Calculated properties

* *CH2CHCH2 → *CH2CCH2 + *H over Cu(111): rev-vdW-DF2 (remark: this method missed its lab check) energy barrier for the surface reaction from the adsorbed initial state 1.57 eV
* Mo/Re(0001) (single adatom): r2SCAN+rVV10 nearest-neighbour distance to Re at the preferred adsorption site 2.42 Å, h_ad at the global-minimum site (zero at the clean surface's outermost atom) 1.86 Å, QTAIM (Bader) charge at the minimum-energy site 0.26 e, adatom spin moment magnitude (Hirshfeld) at the preferred adsorption site 0.00 μ_B, E(hcp) − E(fcc) -0.212 eV
* CO2 adsorbed on Mo(110) precovered with 5.3 C per nm², 1.12 nm² cell: optB88-vdW//rev-vdW-DF2 (remark: the same calculation in rev-vdW-DF2 missed its lab check on clean surfaces; the surface itself rearranges; the layer has a lower arrangement that the search missed) energy of adsorption (negative = exothermic) -2.27 eV, ΔΔE_ads vs. clean surface (positive = weaker binding) -0.72 eV
* Cu(dmap)2 adsorbed on Al-terminated θ-CuAl2(001) precovered with 1.1 dmap per nm², 1.83 nm² cell, dmap: 1-dimethylamino-2-propoxide: RPBE//rev-vdW-DF2 (remark: the same calculation in rev-vdW-DF2 missed its lab check on clean surfaces; the surface itself rearranges) energy of adsorption (negative = exothermic) -1.72 eV, ΔΔE_ads vs. clean surface (positive = weaker binding) 0.96 eV